DFT results

rev-vdW-DF2 gives a layer of NH adsorbed on the silicon/titanium-terminated (131) face of TiSi₂ in the C54 structure (indexed with a < b < c) (slab cell with a surface area of 1.11 nm²) (remark: the surface itself rearranges) an eΦ at an adsorbate coverage of 16.3 per nm² of 2.95 eV and a mean atoms-in-molecules (Bader) net charge per adsorbate at 16.3 per square nanometre of -1.45 e.

r2SCAN+rVV10 gives a coherent epitaxial Os film on Ta(100) (3-monolayer film) an electronic work function (EWF) of 4.34 eV, a shortest distance between the first layer and substrate Ta atoms of 2.73 Å, an average Bader charge of the first-layer atoms of -0.81 e, a magnitude of the Hirshfeld spin population N↑ − N↓ per atom in the top layer of 0.19 μB and a top-layer d-band centroid relative to the Fermi energy of -1.81 eV.

rev-vdW-DF2 gives atomic F adlayer on Ru(0001) (slab cell with a surface area of 1.02 nm²) an eΦ at an adsorbate coverage of 15.7 per nm² of 8.29 eV, a mean atoms-in-molecules (Bader) net charge per adsorbate at 15.7 per square nanometre of -0.49 e, an eΦ at an adsorbate coverage of 19.6 per nm² of 8.19 eV and a mean atoms-in-molecules (Bader) net charge per adsorbate at 19.6 per square nanometre of -0.47 e.

rev-vdW-DF2 predicts that AlCl overlayer on CoAl(110) with both Al and Co exposed (slab cell with a surface area of 0.91 nm²) has an eΦ at an adsorbate coverage of 1.1 per nm² of 5.38 eV, a mean atoms-in-molecules (Bader) net charge per adsorbate at 1.1 per square nanometre of 0.72 e, an eΦ at an adsorbate coverage of 6.6 per nm² of 4.66 eV, a mean atoms-in-molecules (Bader) net charge per adsorbate at 6.6 per square nanometre of 0.77 e, an eΦ at an adsorbate coverage of 7.7 per nm² of 4.80 eV and a mean atoms-in-molecules (Bader) net charge per adsorbate at 7.7 per square nanometre of 0.79 e.

r2SCAN+rVV10 gives bare Pd(111) (0.79 nm² cell) (remark: r2SCAN+rVV10's magnetism here may be an artefact) an electronic work function of 5.26 eV.

rev-vdW-DF2 gives an adlayer of CH3O on N/Ti-terminated TiN(100) (1.07 nm² cell) an eΦ at an adsorbate coverage of 5.6 per nm² of 3.53 eV, a mean atoms-in-molecules (Bader) net charge per adsorbate at 5.6 per square nanometre of -0.52 e, an eΦ at an adsorbate coverage of 6.5 per nm² of 3.52 eV, a mean atoms-in-molecules (Bader) net charge per adsorbate at 6.5 per square nanometre of -0.52 e, an eΦ at an adsorbate coverage of 8.4 per nm² of 3.25 eV and a mean atoms-in-molecules (Bader) net charge per adsorbate at 8.4 per square nanometre of -0.51 e.

rev-vdW-DF2 gives SiH/Rh(111) (slab cell with a surface area of 1.01 nm²) (remark: lies above a mixture of thinner and denser layers in rev-vdW-DF2) an eΦ at an adsorbate coverage of 13.9 per nm² of 4.30 eV and a mean atoms-in-molecules (Bader) net charge per adsorbate at 13.9 per square nanometre of 0.54 e.

RPBE//r2SCAN+rVV10 predicts that initially bare Ir(111), after adsorbing 15.7 N per nm² (0.76 nm² cell) (remark: a rebuilt layer, which a real surface needn't reach; r2SCAN+rVV10 missed its lab check on level shifts) has an electronic work function of 5.63 eV and a Δφ vs. the unmodified surface of 0.28 eV.

PBEsol on rescaled r2SCAN geometries gives a free-standing 1.79 nm thick (100) film of Cu (Fm-3m) (10 atomic layers) (remark: this method missed its lab check on elements' work functions) a workfunction ϕ of 4.64 eV.

rev-vdW-DF2 gives PF₃ overlayer on NiSi(111) with both Ni and Si exposed (slab cell with a surface area of 1.16 nm²) (remark: the surface itself rearranges; at best metastable in rev-vdW-DF2; a forced packing, past saturation) an eΦ at an adsorbate coverage of 6.0 per nm² of 5.48 eV and a mean atoms-in-molecules (Bader) net charge per adsorbate at 6.0 per square nanometre of -0.17 e.

r2SCAN+rVV10 gives Mo(110), with half a layer of O in threefold hollows (2×1), after adsorbing 10.7 F per nm² (1.12 nm² cell) (remark: a rebuilt layer, which a real surface needn't reach; this method missed its lab check on level shifts) an electronic work function of 6.14 eV and a Δφ vs. the unmodified surface of 0.97 eV.

rev-vdW-DF2 gives an adlayer of CH on Co(0001) (0.85 nm² cell) an eΦ at an adsorbate coverage of 10.6 per nm² of 4.08 eV, a mean atoms-in-molecules (Bader) net charge per adsorbate at 10.6 per square nanometre of -0.42 e, an eΦ at an adsorbate coverage of 14.1 per nm² of 3.79 eV, a mean atoms-in-molecules (Bader) net charge per adsorbate at 14.1 per square nanometre of -0.38 e, an eΦ at an adsorbate coverage of 16.5 per nm² of 3.55 eV and a mean atoms-in-molecules (Bader) net charge per adsorbate at 16.5 per square nanometre of -0.35 e.